Simulation summary

crystal & space group & system & method & remark & E$_{surf}$ [J/m2] \\
\hline
Mn3Pd & P63/mmc & (10-10) surface & r2SCAN & - & 1.51 \\
alpha-MoSi$_2$(110) surface & No. 139 & - & PBEsol & - & 2.44 \\
Cu$_3$HgS$_8$(3$\bar{1}$$\bar{2}$1) surface & No. 148 & - & r2SCAN+rVV10 & - & 0.56 \\
LaMoN$_3$(010) surface & No. 8 & - & r2SCAN & - & 1.35 \\
LuTaRu$_4$Sn$_2$(113) surface & No. 123 & - & r2SCAN & - & 1.93 \\
γ-SeO$_2$(102) surface & - & - & r2SCAN+rVV10 & perhaps lowered by a distortion & 0.73 \\
LaSbS(110) surface & No. 11 & - & r2SCAN+rVV10 & - & 0.81 \\
C$_6$H$_2$O$_2$N$_4$Se$_9$S$_2$(11$\bar{2}$) surface & No. 5 & - & r2SCAN+rVV10 & - & 0.15 \\
ZnAlSbSe(11$\bar{2}$0) surface & No. 160 & - & r2SCAN+rVV10 & - & 0.56 \\
Zr$_2$Ti$_6$CrMn$_6$Fe$_9$(12$\bar{3}$2) surface & No. 166 & - & r2SCAN & - & 2.37 \\
A15 Nb$_3$Al(310) surface & - & - & r2SCAN & - & 2.24 \\
Li2CdGe & Fm-3m & (110) surface & r2SCAN+D4 & - & 0.65 \\
Fe4AlGeO8 & P213 & (100) surface & r2SCAN & may be polar & 1.17 \\
SrPtH$_3$(210) surface & No. 221 & - & r2SCAN & - & 0.60 \\
CuFe$_2$GeC$_2$O$_4$F$_{12}$(113) surface & No. 2 & - & r2SCAN+rVV10 & perhaps lowered by a distortion & 0.52 \\
Y6ZnGe2S14 & P3 & (10-11) surface & r2SCAN & may be polar & 0.69 \\